| compound | case | method | remark | segregation energy ΔE_seg (zero for Y at the film centre, negative = more stable) [eV per Y] |
|---|---|---|---|---|
| freestanding HfO2 membrane with (-111) faces and 6 cation layers, derived from the monoclinic P21/c polymorph | bare, defects per 44 Å²: 2 Y on Hf and 1 V_O, dopant position: cation layer 2 (surface = 1) | one-shot HSE06 on r²SCAN+rVV10 orbitals and geometries | the same calculation in r2SCAN+rVV10 missed its lab check; includes a move of the O vacancy to the surface | -0.512 |